Calculated properties

Sc4SiTe3 [P2/c], (10-1) surface, ending in Sc over Sc2SiTe3; r2SCAN; half the trace of the surface stress tensor (tensile positive) 1.5 N/m
(201) monoclinic Tm4Ni2InGe4 surface [#12], outermost layer Tm, subsurface Ge; r2SCAN; half the trace of the surface stress tensor (tensile positive) 1.3 N/m
Co2AuGe4 [R-3m], (10-14) surface, ending in half a plane of Au over Ge; r2SCAN; half the trace of the surface stress tensor (tensile positive) 0.5 N/m
(100) orthorhombic YPd2Ge surface [#62], outermost layer Y, subsurface Ge; r2SCAN; half the trace of the surface stress tensor (tensile positive) 1.8 N/m
(21-34) rhombohedral Y6AsO12 surface [#148], outermost layer Y6AsO12, subsurface Y6AsO12; r2SCAN; half the trace of the surface stress tensor (tensile positive) 0.6 N/m
(111) orthorhombic Ca3Au2Bi2 surface [#65], outermost layer Au, subsurface Ca; r2SCAN+rVV10; half the trace of the surface stress tensor (tensile positive) 0.9 N/m
(11-2) monoclinic Ca3HfZr2N6 surface [#12], outermost layer 3 N, subsurface Ca3HfZr2; r2SCAN; half the trace of the surface stress tensor (tensile positive) 2.3 N/m
(101) orthorhombic Ba2Cu3O5 surface [#71], outermost layer Ba, subsurface O; r2SCAN; half the trace of the surface stress tensor (tensile positive) 1.1 N/m
Sr3Sn2O7 [I4/mmm], (001) surface, ending in O over Sr; r2SCAN; half the trace of the surface stress tensor (tensile positive) 1.3 N/m
(10-1) monoclinic Nb6C5 surface, outermost layer Nb, subsurface Nb4C5; r2SCAN; half the trace of the surface stress tensor (tensile positive) 3.6 N/m
(001) orthorhombic ZrNb2C3 surface [#71], outermost layer half a plane of ZrC, subsurface NbC; r2SCAN; half the trace of the surface stress tensor (tensile positive) 2.2 N/m
(111) tetragonal RhIn3 surface [#136], outermost layer half a plane of In, subsurface In; r2SCAN; half the trace of the surface stress tensor (tensile positive) 1.5 N/m
(0001) hexagonal Au2InGa2 surface [#194], outermost layer Ga, subsurface Au; r2SCAN; half the trace of the surface stress tensor (tensile positive) -1.0 N/m
(101) tetragonal AgCu2TaSe4 surface [#111], outermost layer half a plane of AgCuSe2, subsurface Se; r2SCAN+rVV10; half the trace of the surface stress tensor (tensile positive) 0.0 N/m
(10-10) hexagonal Zr6NiBi2 surface [#189], outermost layer Zr, subsurface Bi; r2SCAN; half the trace of the surface stress tensor (tensile positive) 0.1 N/m
C7H7KO6S [P-1], (100) surface, ending in H2O2 over 2 H; r2SCAN+rVV10; half the trace of the surface stress tensor (tensile positive) 0.0 N/m